Simulation summary

Task: estimate the r²SCAN+rVV10 result for WPtCu in No. 107.
Answer: D(E) averaged from about 0.2 eV below to about 0.2 eV above E<sub>F</sub> 0.430 states/eV per atom, ⟨v<sub>F</sub>⟩ 5.144 10⁵ m/s, direction-averaged Drude plasma frequency 5.292 eV, ħω_p,ab 5.786 eV, product of resistivity and electron mean free path, averaged over directions 11.31 10⁻¹⁶ Ω m² and ab-plane ρ × λ 9.601 10⁻¹⁶ Ω m²

Task: estimate the MS-PBEl result for Fe<sub>4</sub>HfSi<sub>3</sub> in No. 123 (-3% biaxial strain in the (001) plane) (remark: doubtful: the average over energy may be far from the value at the Fermi level itself, and can even change the other way).
Answer: D(E) averaged from about 0.2 eV below to about 0.2 eV above E<sub>F</sub> 0.279 states/eV per atom

Task: estimate the TM result for alpha-WC (+2.25% shear strain between [0001] and [11-20]).
Answer: D(E) averaged from about 0.2 eV below to about 0.2 eV above E<sub>F</sub> 0.139 states/eV per atom, strain energy per atom 5.285 meV per atom and shear stress 7.228 GPa

Q: What does DFT (PBEsol) give for YAs<sub>2</sub>P in No. 6?
A: The D(E) averaged from about 0.2 eV below to about 0.2 eV above E<sub>F</sub> is 0.102 states/eV per atom.

Task: estimate the HISS+SOC result for BaPtSn3 in I4mm (on the lattice of BaPtGe3).
Answer: D(E) averaged from about 0.2 eV below to about 0.2 eV above E<sub>F</sub> 0.217 states/eV per atom

Task: estimate the DFT (PBEsol) result for ScTiNi<sub>4</sub>Al<sub>2</sub> in No. 123.
Answer: D(E) averaged from about 0.2 eV below to about 0.2 eV above E<sub>F</sub> 0.662 states/eV per atom, shear modulus (VRH average) 69.77 GPa, Young's modulus (Voigt–Reuss–Hill average) 182.7 GPa, C<sub>11</sub> 273.2 GPa, C<sub>12</sub> 82.84 GPa and C<sub>13</sub> 127.7 GPa

Task: estimate the MS-PBEl result for CrCu3 in Fm-3m (remark: not the ground state).
Answer: D(E) averaged from about 0.2 eV below to about 0.2 eV above E<sub>F</sub> 0.420 states/eV per atom, ⟨v<sub>F</sub>⟩ 6.315 10⁵ m/s, spin polarization near E<sub>F</sub> -6.27 % and largest local spin magnetic moment μ<sub>spin</sub> 3.475 Bohr magnetons

Q: What does LAK give for Mg<sub>3</sub>Au<sub>2</sub>Zn in No. 123?
A: The D(E) averaged from about 0.2 eV below to about 0.2 eV above E<sub>F</sub> is 0.258 states/eV per atom.

Task: estimate the r2SCAN meta-GGA result for VCrB2 in Amm2 (at 5 GPa).
Answer: D(E) averaged from about 0.2 eV below to about 0.2 eV above E<sub>F</sub> 0.510 states/eV per atom and ⟨v<sub>F</sub>⟩ 3.728 10⁵ m/s

Q: What does HSE12s give for La<sub>2</sub>Pd<sub>2</sub>PBiO<sub>2</sub> in No. 99 (at 5 GPa)?
A: The D(E) averaged from about 0.2 eV below to about 0.2 eV above E<sub>F</sub> is 0.335 states/eV per atom.

Q: What does PBEsol+SOC give for TaGa<sub>2</sub>Al in No. 119?
A: The D(E) averaged from about 0.2 eV below to about 0.2 eV above E<sub>F</sub> is 0.148 states/eV per atom.

Task: estimate the DFT (PBEsol) result for Zr<sub>3</sub>Zn in No. 221.
Answer: D(E) averaged from about 0.2 eV below to about 0.2 eV above E<sub>F</sub> 0.902 states/eV per atom, shear modulus (VRH average) 49.35 GPa, Young's modulus (Voigt–Reuss–Hill average) 127.7 GPa, C<sub>11</sub> 148.9 GPa, C<sub>12</sub> 79.95 GPa and C<sub>44</sub> 62.75 GPa

Q: What does vdW-DF-cx give for Na<sub>3</sub>HgF<sub>6</sub> in No. 146 (remark: doubtful: the average over energy may be far from the value at the Fermi level itself, and can even change the other way)?
A: The D(E) averaged from about 0.2 eV below to about 0.2 eV above E<sub>F</sub> is 1.021 states/eV per atom.

Task: estimate the DFT-LDA result for Ta<sub>2</sub>WMoN<sub>4</sub> in No. 25.
Answer: D(E) averaged from about 0.2 eV below to about 0.2 eV above E<sub>F</sub> 0.384 states/eV per atom

Task: estimate the PBEsol+SOC result for MnCo2AuN in P4/mmm.
Answer: D(E) averaged from about 0.2 eV below to about 0.2 eV above E<sub>F</sub> 0.823 states/eV per atom, largest local spin magnetic moment μ<sub>spin</sub> 3.230 Bohr magnetons and largest orbital moment magnitude on any atom 0.048 Bohr magnetons

Task: estimate the r2SCAN meta-GGA result for TaZrMo<sub>2</sub>P<sub>4</sub> in No. 25.
Answer: D(E) averaged from about 0.2 eV below to about 0.2 eV above E<sub>F</sub> 0.344 states/eV per atom